Within DFT (r2SCAN), the (10-11) surface of O6 Ru2 Y1 in #162 is found to have a γ_surf of 1.13 J/m².

The (211) surface of S1 Zr3 in #86 was studied in DFT (r2SCAN), where its γ_surf equals 1.53 J/m².

Within r2SCAN+rVV10, MgSc2Te4 in C2/m is found to have a net magnetization of 0.00 μ_B/atom.

The (001) surface of aluminum fluoride in #12 was studied in DFT (r2SCAN), where its γ_surf equals 0.03 J/m².

The (010) surface of Hf2ZnAl5 in Pbam was studied in DFT (r2SCAN), where its workfunction equals 4.14 eV.

Sc3Te2S in Immm was studied in DFT (r2SCAN), where its shear modulus equals 40 GPa and its E-modulus equals 101 GPa.

Cd1 O4 Rb6 in #186 was studied in r2SCAN+rVV10, where its volume equals 21.9 Å³ per atom.

Within DFT (r2SCAN), a N interstitial defect in La2 Si3 Zn6 in #189 is found to have a binding energy of a single interstitial N atom of 0.08 eV, a lattice volume expansion due to a single nitrogen interstitial of 9.3 Å3 and a N-induced change in net cell magnetic moment (one atom added) of 0.00 μ_B.

Cu2 P1 Se3 in #58 was studied in r2SCAN+rVV10, where its theoretical density equals 5.23 g/cm^3, its decomposition energy (negative if stable) equals 14 meV/atom and its cohesive energy (E_coh) equals 3.49 eV atom⁻¹.

Ge1 Hf3 in #86 was studied in revTPSS, where its formation enthalpy equals -0.56 eV atom⁻¹.

Hf2 Sn1 in #194 was studied in DFT (r2SCAN), where its formation enthalpy equals -0.32 eV atom⁻¹.

Within DFT (r2SCAN), the (001) surface of D022 tantalum trialuminide in #139 is found to have a γ_surf of 2.22 J/m².